[r²SCAN] Hf₃Zr₃AlSn (R3̄, No. 148), SL with (m, n) = (2, 2): crystal density = 9.254 g/cm³, mean nearest-neighbor separation = 2.831 Å, lattice parameter along the a axis = 7.854 Å, c = 19.25 Å, mean interatomic distance between zirconium and its 14 nearest neighbouring atoms = 3.232 Å, mean interatomic distance between hafnium and its 14 nearest neighbouring atoms = 3.223 Å
[r²SCAN] Zr₂CN (C2/m, No. 12): crystal density = 6.885 g/cm³, mean nearest-neighbor separation = 2.308 Å, lattice parameter along the a axis = 10.91 Å, unit-cell parameter b = 3.289 Å, c = 5.694 Å, β angle of the conventional unit cell = 100.0 °